3C-GeC
functional: r²SCAN
bulk modulus: 190 GPa

CdHgBe2Te4 (P3m1)
functional: LDA
remark: doubtful: it includes the strain energy of another functional's geometry
energy of formation: -0.20 eV per atom

CdAlF6 (R-3)
functional: PET-MAD-S 1.6 (machine-learned potential)
volume: 12.7 Å³ per atom

RbKLiTiOF5 (Imm2)
functional: v2-sregTM
remark: doubtful
mean electron mass: 8.95 electron masses